Compound  System  Method  Remark  Result
gas-phase reaction MoOCl4 + cyclo[OSiH2OSiH2OSiH2OSiH2] → MoO(OSiH2OSiH2OSiH2OSiH2Cl)Cl3  second reactant: a molecular model of a siloxane ring of four Si; surface modeled: silica  ωB97X-D3(BJ)  the new group bends back onto the metal, which a surface may not allow  Hirshfeld charge at the Mo center of the product 0.88 e; Hirshfeld (stockholder) charge on the silicon atom at the site of reaction in the product 0.42 e
MoO2Cl2 + SiF2 → MoO2(SiClF2)Cl (insertion, gas phase)  -  ωB97X-D3(BJ)  a species has a lower, rearranged form  Hirshfeld charge at the Mo center of the product 0.79 e; Hirshfeld charge at the Si center of the product 0.37 e
addition channel of the gas-phase MoO2I2 + SiH4 reaction leading to MoO(SiH3)(OH)I2  -  ωB97X-D3(BJ)  -  Hirshfeld charge at the Mo center of the product 0.65 e
the gas-phase reaction Mo(CO)5 + Si(NH2)4 → MoH(NHSi(NH2)3)(CO)5  second reactant: a molecular model of an amino group; surface modeled: silicon nitride  ωB97X-D3(BJ)  the product's new H bridges the metal and a ligand's carbon  Hirshfeld charge at the Mo center of the product 0.33 e
the gas-phase reaction MoOF4 + B(OH)(OSiH3)2 → Mo(OB(OSiH3)2)(OH)F4  second reactant: a molecular model of boron's hydroxyl; surface modeled: silica  ωB97X-D3(BJ)  -  Hirshfeld charge at the Mo center of the product 1.11 e
addition channel of the gas-phase MoO2Cl2 + SiH2Cl2 reaction leading to MoO(SiH2ClO)Cl3  -  ωB97X-D3(BJ)  -  Hirshfeld charge at the Mo center of the product 0.86 e; Hirshfeld charge at the Si center of the product 0.42 e
addition channel of the gas-phase MoOCl4 + H2 reaction leading to MoH(OH)Cl4  -  ωB97X-D3(BJ)  -  Hirshfeld charge at the Mo center of the product 0.71 e
addition channel of the gas-phase MoOCl4 + N2H4 reaction leading to Mo(NH2NH)(OH)Cl4  -  ωB97X-D3(BJ)  -  Hirshfeld charge at the Mo center of the product 0.73 e